DFT results

We ran DFT-PBEsol on PbMg4Te2Se3 (Cm, no. 8) and found that its volume is 31 A^3/atom. We ran HSE12s on LaRu2Si2N (I4/mmm, no. 139) (ε_[110] = +3%, uniaxial) and found that its volume is 16 A^3/atom.